{"formula": "Mg2Ti3AlS8", "sg": "R-3m, no. 166", "case": "point defect Vac(Ti)^{×}, 28-atom supercell", "xc": "DFT (LDA)", "electronic density of states near the Fermi level (within about 0.4 eV) [states/eV per atom]": 0.463, "total magnetic moment per cell [μ_B]": 0.000, "largest single-site spin moment (m_max) [μ_B]": 0.000}
{"formula": "Nb2WSe2Te4", "sg": "P3m1, no. 156", "case": "point defect Vac(Se)^{×} (site 2 of 2), 36-atom supercell", "xc": "hybrid DFT (HSE06)", "electronic density of states near the Fermi level (within about 0.4 eV) [states/eV per atom]": 0.511}
{"formula": "Pd3AuP8", "sg": "R-3", "case": "neutral O interstitial, 24-atom cell", "xc": "hybrid DFT (HSE06)", "electronic density of states near the Fermi level (within about 0.4 eV) [states/eV per atom]": 0.264}
{"formula": "ScNi4Au", "sg": "F-43m, no. 216", "case": "point defect Zn(Ni), dopant: Zn, 25%", "xc": "v2-sregTM", "electronic density of states near the Fermi level (within about 0.4 eV) [states/eV per atom]": 0.603}
{"formula": "La5Co2Sn", "sg": "Fmmm, no. 69", "case": "point defect Mn(Co), site fraction 1/8", "xc": "hybrid DFT (HSE06)", "electronic density of states near the Fermi level (within about 0.4 eV) [states/eV per atom]": 0.744, "spin polarisation in the vicinity of the Fermi level [%]": -8.23, "total magnetic moment per cell [μ_B]": 6.288, "largest single-site spin moment (m_max) [μ_B]": 3.768}
{"formula": "HfRhSn", "sg": "P-62c, no. 190", "case": "point defect Sn(Rh)^{×} (9-fold site), 36-atom supercell", "xc": "r2SCAN-L", "electronic density of states near the Fermi level (within about 0.4 eV) [states/eV per atom]": 0.472}
{"formula": "Pd25Ge9", "sg": "P-3, no. 147", "xc": "vdW-DF-cx", "electronic density of states near the Fermi level (within about 0.4 eV) [states/eV per atom]": 0.436}
{"formula": "TaPt2S2Se4", "sg": "Cm, no. 8", "case": "point defect Vac(Pt)^{×} (next to 1 S and 5 Se), 27-atom supercell", "xc": "optB88-vdW", "electronic density of states near the Fermi level (within about 0.4 eV) [states/eV per atom]": 0.345}